Computed values

Formula & Space group & Method & Result \\
\hline
α-NaFeO2-type SrHfN2 & R-3m & HSE06 & theoretical E$_{g}$^dir 1.86 eV \\
RbNaBeF$_{4}$ & P3, No. 143 & r2SCAN & mass per unit volume 3.26 g cm⁻³; formation energy ΔE$_{cp}$ relative to the most competing phases 16 meV/atom; cohesive energy 4.57 eV/atom \\